{"compound": "Cs3KRb2S6", "space_group": "Imm2", "method": "DFT (PBEsol)", "calculated E_g (direct) [eV]": 1.954}
{"compound": "indium(II) selenide (InSe)", "space_group": "C2/m, No. 12", "method": "r2SCANh", "remark": "doubtful: the k-points may have missed a band edge, or a crossing of bands", "calculated E_g (direct) [eV]": 2.172, "experiment": "InSe (layered): smallest direct gap 1.42 eV (optical)"}
{"compound": "antifluorite dirubidium oxide", "system": "at 1 GPa", "method": "DSH+SOC", "calculated E_g (direct) [eV]": 5.183}
{"compound": "CdZn4O5", "space_group": "Immm", "system": "+3% uniaxial strain along [010]", "method": "HSE06 hybrid DFT", "calculated E_g (direct) [eV]": 1.828}